First-principles data

| Compound | Space group | System | Method | Enthalpy of formation [eV per atom] | experimental value |
|---|---|---|---|---|---|
| NaLiZnCl4 | Pc | - | r2SCAN | -1.76 | - |
| anhydrite-type sodium perchlorate | - | - | r2SCAN | -0.65 | formation enthalpy -378 kJ/mol |
| orthorhombic Nd2SbTe3 | Pccm | - | r²SCAN+rVV10 | -1.46 | - |
| RbBr2Cl | Pnma | - | r²SCAN+rVV10 | -1.19 | - |
| monoclinic CsRbO2 (cesium rubidium oxide) | C2/c | - | r2SCAN | -1.11 | - |
| trigonal B2HfO6Zn | P312 | spin-restricted | r²SCAN+rVV10 | -2.75 | - |
| Cd3SCl4 | R3m | - | r²SCAN+D4 | -1.24 | - |
| double perovskite calcium magnesium tungstate | - | - | r2SCAN | -3.01 | - |
| AgI | P63/mmc | - | r²SCAN+D4 | -0.23 | AgI (phase not stated): formation enthalpy -61.8 kJ/mol (298 K) |
| tetragonal HfVGe (hafnium vanadium germanide) | I4/mmm | - | r2SCAN | -0.69 | - |
| inverse spinel magnesium indium oxide | Imma | - | r2SCAN | -2.14 | - |
| monoclinic Hg5Re2O10 (mercury rhenium oxide) | P21/c | - | r²SCAN+rVV10 | -1.15 | - |
| orthorhombic tantalum oxyphosphate | Ama2 | - | r2SCAN | -2.77 | - |
| hexagonal LiPd3Sn2 intermetallic | P6/mmm | - | r2SCAN | -0.50 | - |
| Cs2SeI4 | I4/mmm | - | LDA | -0.85 | - |
| TlAlF4 | P4/mmm | - | r2SCAN | -3.25 | - |